First-principles data

Crystal	Space group	Case	Functional	Remark	Formation energy with Fermi level in mid gap [eV]
MgZn$_2$O$_3$	No. 44	Cl substituting for O, Wyckoff position 4d (0, 0.17, 0.75), growth conditions most favorable for the defect	r2SCAN with HSE06 band edges	further charges may be stable	-0.01
double perovskite Ba$_2$MgWO$_6$	No. 225	Ba antisite on the Mg site, defect formation energy minimized over growth conditions	r2SCAN with HSE06 band edges	-	3.54